Simulation summary

Formula  Space group  Case  Method  ΔE_f [eV/atom]
Mg2In2O5  C2/c  no spin  r2SCAN+U  -2.36